First-principles data

r2SCAN+DMFT at 600 K, paramagnetic, with an assumed rate for phonons predicts that IrV2O6 (P4_2/mnm) (double counting: following, bands: r2scan, kelvin: 600) has a resistivity at 600 K by DMFT of 528 μΩ cm.
r²SCAN predicts that MgBe2S3 (I-4m2) (temperature: 300, grain: 20) has a lattice thermal conductivity along c at 300 K by the Boltzmann equation in r2SCAN of 22.01 W/(m K).